First-principles data

HSE gives C on O's site next to interstitial H in HfO2 in Pca21 (in its lowest form at each charge) (remark: not checked against measurements) a lowest eigenvalue of the elastic dipole tensor in charge state -1, with the Fermi level at the VBM (positive for lattice expansion) of 6.4 eV, an intermediate principal component of the defect elastic dipole in charge state -1, Fermi energy at the valence-band maximum, positive for a defect that expands the host of 10.1 eV and an elastic dipole tensor, max. principal value (q = -1, E_F at VBM, > 0 for expansion) of 13.5 eV.
HSE gives an In-on-Si substitution (In_Si) in 4H-silicon carbide (in its lowest form at each charge) (remark: not checked against measurements) a lowest eigenvalue of the elastic dipole tensor in charge state -1, with the Fermi level at the VBM (positive for lattice expansion) of 14.1 eV, an intermediate principal component of the defect elastic dipole in charge state -1, Fermi energy at the valence-band maximum, positive for a defect that expands the host of 14.1 eV and an elastic dipole tensor, max. principal value (q = -1, E_F at VBM, > 0 for expansion) of 18.0 eV.